Crystal & System & Theory & Remark & Quadrupole coupling constant C_Q of ¹¹⁵In [MHz] & η (EFG) \\
\hline
amorphous InGaZnO4 (cooled at 270 K/ps) & In atom (with a share of the trapped electrons; neighbours O at 2.10, 2.11, 2.12 and 2.51 Å; nearest metal Ga at 2.76 Å; 1.8 Å from the defect) at an O vacancy (charge 0; the missing O was bonded to 1 In, 1 Ga and 2 Zn; nearest metals Ga at 1.7 Å, In at 1.8 Å, Zn at 2.5 Å, Zn at 2.6 Å and Ga at 3.4 Å) & HSE06 on r2SCAN geometries & such values missed their lab check, which had only other elements; a learned potential made the glass & -216 & 0.84 \\